Simulation summary

## Ta8Al in I4/mmm, #139, biaxially strained by -0.5% in the (001) plane
PET-OMAD-S (machine-learned potential) results
strain energy per atom: 0.480 meV per atom
mean in-plane stress (negative in compression): -0.898 GPa